Calculated properties

## ZrS$_2$, nanosheet, bilayer, 180° twist, S above subsurface S
r2SCAN meta-GGA results
calculated min. direct gap: 1.967 eV

## GeSe, sheet, two layers, parallel, Ge over Se
rev-vdW-DF2 results
remark: doubtful
ionisation energy: 6.15 eV

## trigonal NbWS$_2$Te$_2$ [P3m1]
r²SCAN+rVV10 results
remark: doubtful: it includes the strain energy of another functional's geometry
enthalpy of formation: -0.63 eV/atom

## marcasite-type OsP$_2$ [Pnnm]
r2SCAN meta-GGA results
remark: doubtful
harmonic average of the effective mass of holes over crystal directions: 0.931 m_0

## monoclinic GeCAs$_2$O [Cc]
MACE-MPA-0 (machine-learned potential) results
compression modulus: 35 GPa

## monoclinic YNbO$_4$ [P2/c]
MACE-MPA-0 (machine-learned potential) results
Debye temperature (elastic): 476.7 K

## tetragonal PbSnSeTe [P4/mmm]
SevenNet-l3i5 (machine-learned potential) results
V/N: 31.8 A^3/atom

## trigonal CdMnO$_2$ [P3m1]
DFT (PBE) results
remark: not the ground state
calculated band-gap energy: 0.00 eV

## wurtzite GaN
DFT (PBE) results
electron effective mass: 0.16 m_0
experiment: electron mass 0.2 m_e (wurtzite, 300 K)

## chalcopyrite ZnGeP2 [I-42d]
DFT (PBEsol) results
calculated band-gap energy: 1.11 eV
experiment: band gap 2.2 eV

## InGaSeTe, sheet, two layers, turned 180°, Se over In
HSE06@PBE results
calculated min. direct gap: 0.775 eV

## monoclinic LiCuClBr [Pm], 2:2 superlattice
PET-OMat-S (machine-learned potential) results
V/N: 22.1 A^3/atom

## rhombohedral LaYCF [R$\bar{3}$m], 2:2 superlattice
PET-MAD-S 1.6 (machine-learned potential) results
V/N: 18.1 A^3/atom

## SnBiSbTe$_4$, nanosheet, bilayer, 180° twist, Te above subsurface Te
rev-vdW-DF2 results
remark: doubtful
ionisation energy: 4.95 eV

## Pt3PdGe4 [Pm]
PET-OMat-S (machine-learned potential) results
compression modulus: 137 GPa

## monoclinic ordered Zr$_{0.5}$Ti$_{0.5}$Si [P2$_1$/m]
PET-OMat-S (machine-learned potential) results
enthalpy of formation: -0.83 eV/atom

## orthorhombic CrNi$_3$ [Pmmn]
DFT (PBE) results
remark: not the ground state
DOS near E$_F$ (about ±0.4 eV): 1.331 states/eV per atom
spin polarisation near the Fermi level: 25.63 %
highest spin magnetic moment among all atomic sites: 0.893 μ_B

## TiTaNbC3 [P3m1]
DFT (PBEsol) results
volumetric mass density: 9.306 g/cc
avg. NN distance r$_{NN}$: 2.190 Å
cell parameter a: 3.115 Å
lattice parameter c: 7.599 Å
average distance from Ti to its 6 nearest neighbors: 2.178 Å

## SnO2, sheet, two layers, turned 180°, O over O
HSEsol results
conduction band minimum below the vacuum level: 5.73 eV

## ZnSnSb2 [I-42d]
r2SCAN meta-GGA results
enthalpy of formation: -0.11 eV/atom

## trigonal ordered Na$_{0.5}$Li$_{0.5}$Se [P3m1]
DFT (PBEsol) results
enthalpy of formation: -0.82 eV/atom

## monoclinic LaYH$_2$O$_4$ [Pm], 1:1 superlattice
HSE03 results
calculated band-gap energy: 5.21 eV

## ZnAl$_2$S$_4$, nanosheet, two monolayers in the same orientation, sulfur above aluminum
DFT-LDA results
calculated band-gap energy: 0.00 eV

## SnS2, sheet, two layers, turned 180°, S over a deeper S
DFT-LDA results
calculated band-gap energy: 1.29 eV

## hexagonal MoTeSe [P6$_3$mc]
rev-vdW-DF2 results
V/N: 22.9 A^3/atom

## cubic ordered Nb$_3$Al$_{0.5}$Ga$_{0.5}$ [Pm$\bar{3}$], 1:1 superlattice
LAK results
calculated band-gap energy: 0.00 eV

## hexagonal TiTaN$_2$ [P$\bar{6}$m2]
DFT (PBE) results
volumetric mass density: 10.44 g/cc
avg. NN distance r$_{NN}$: 2.170 Å
cell parameter a: 2.965 Å
lattice parameter c: 5.369 Å
average distance from Ti to its 6 nearest neighbors: 2.165 Å

## trigonal TaVC [P3m1]
r2SCAN meta-GGA results
DOS near E$_F$ (about ±0.4 eV): 0.421 states/eV per atom

## Sb$_2$Te$_3$, nanosheet
HSE06 hybrid DFT results
calculated band-gap energy: 1.02 eV

## SnGeO4 [P-421m]
r2SCAN meta-GGA results
V/N: 10.7 A^3/atom

## monoclinic AlGaPSb [Pm], 2:2 superlattice
DFT (PBE) results
enthalpy of formation: -0.25 eV/atom

## SnSSe, sheet
HSEsol results
remark: doubtful
conduction band minimum below the vacuum level: 5.27 eV